Formula & Space group & Case & Method & Remark & Lowest principal value of the elastic dipole difference, saddle point minus orientation-averaged ground state (positive = expansive) [eV] & Middle eigenvalue of ΔP = P$_{saddle}$ − ⟨P$_{ground}$ state⟩, with ⟨ ⟩ the average over orientations (positive for lattice expansion) [eV] & Largest eigenvalue of ΔP$_{ij}$ = P$_{ij}$(saddle) − ⟨P$_{ij}$(ground state)⟩ averaged over orientations (positive for lattice expansion) [eV] \\
\hline
rock-salt TaC & Fm-3m & Zr migration by the vacancy mechanism, path: the lowest for long-range travel, on Ta's site, paired with a vacancy of Ta & GGA-PBEsol & a rival form or path lies close; not checked against measurements & -1.2 & 10.8 & 37.2 \\
cubic Cu$_{2}$O (cuprous oxide) & #224 & diffusion of interstitial S, path: the lowest for long-range travel, charge 0 & r²SCAN & a rival form or path lies close; the supercell may bias an open shell's anisotropy; an unconfirmed saddle; depends on the cell's size; not checked against measurements & -11.7 & -11.6 & -6.0 \\
theta-Al2O3 & C2/m & Zn migration by the interstitial mechanism, path: the lowest for long-range travel along one line, charge 0 & r²SCAN & a rival form or path lies close; not checked against measurements & 0.5 & 2.4 & 14.0 \\
HfSiO4 & I41/amd & Ru migration by the interstitial mechanism, path: the lowest for long-range travel along one line, charge +1 & r²SCAN & a change of spin could lower the barrier; the supercell may bias an open shell's anisotropy; not checked against measurements & -2.1 & 4.4 & 5.2 \\
cubic boron arsenide & - & diffusion of interstitial N, path: the lowest for long-range travel, charge +1 & r²SCAN & not checked against measurements & -9.1 & -4.1 & 9.9 \\
4H-silicon carbide & - & diffusion of interstitial Cr, path: the lowest for long-range travel within one plane, charge +1 & GGA-PBEsol & a change of spin could lower the barrier; the supercell may bias an open shell's anisotropy; not checked against measurements & -4.7 & 8.1 & 29.9 \\
cubic yttrium oxide & #206 & diffusion of interstitial Pd, path: the lowest for long-range travel, charge 0 & GGA-PBEsol & a rival form or path lies close; not checked against measurements & -4.2 & -2.4 & -2.0 \\
bixbyite indium oxide & #206 & diffusion of interstitial Ni, path: the lowest for long-range travel, charge +2 & HSE & the supercell may bias an open shell's anisotropy; a loosely converged saddle; not checked against measurements & 0.6 & 9.8 & 11.5 \\
zinc-blende ZnS & #216 & diffusion of the Mg$_{\mathrm{Zn}}$-Va$_{\mathrm{Zn}}$ complex, path: the lowest for long-range travel, charge -2 & GGA-PBEsol & a rival form or path lies close; not checked against measurements & -5.4 & -1.2 & 2.2 \\
rutile tin dioxide & - & diffusion of interstitial Hf, path: the lowest for long-range travel along one line, charge +4 & GGA-PBEsol & not checked against measurements & -7.4 & 4.4 & 4.4 \\
CaF2 & Fm-3m & B migration by the interstitial mechanism, path: the lowest for long-range travel, charge -1 & HSE & a rival form or path lies close; the supercell may bias an open shell's anisotropy; not checked against measurements & -4.5 & -2.5 & 6.7 \\
zinc-blende InP & F-43m & Zr migration by the vacancy mechanism, path: the lowest for long-range travel, on In's site, paired with a vacancy of In, charge -2 & r²SCAN & this method missed its lab check & -3.5 & 0.7 & 4.2 \\
rutile GeO2 & P42/mnm & Ag migration by the interstitial mechanism, path: the lowest for long-range travel along one line, charge +1 & r²SCAN & a rival form or path lies close; not checked against measurements & -4.4 & 1.5 & 9.9 \\
cubic BN (boron nitride) & #216 & diffusion of the Y$_{\mathrm{B}}$-Va$_{\mathrm{B}}$ complex, path: the lowest for long-range travel, charge -3 & GGA-PBEsol & not checked against measurements & -23.7 & 4.8 & 25.3 \\
sinoite (disilicon dinitride oxide) & - & diffusion of interstitial Ca, path: the lowest for long-range travel along one line, charge +2 & HSE & not checked against measurements & -3.0 & -0.7 & 10.1 \\
MgO (magnesium oxide) & - & diffusion of interstitial Sn, path: the lowest for long-range travel, charge +2 & r²SCAN & not checked against measurements & -7.1 & 4.9 & 17.7 \\